Simulation summary

Compound	System	Method	Remark	Interfacial H–Pt contact density (H in the film, Pt in the electrode) [per nm²]	Minimum H(film)–Pt(electrode) interatomic distance d_min [Å]	Average length of interfacial contacts between H atoms of the film and Pt atoms of the electrode [Å]	Interfacial Al–Pt contact density (Al in the film, Pt in the electrode) [per nm²]	Minimum Al(film)–Pt(electrode) interatomic distance d_min [Å]	Average length of interfacial contacts between Al atoms of the film and Pt atoms of the electrode [Å]
a shorted capacitor of wurtzite AlN (0001) between Pt(111) electrodes	8 cation planes thick, fcc Pt strained to fit the film, abrupt single-domain model, with 1/3 H added for each outermost cation at its top interface, polarized toward the top interface, at the interface that the polarization points toward	r2SCAN+rVV10	not checked against measurements; an electrode reconstructed	12.0	1.78	1.79	24.0	2.58	2.75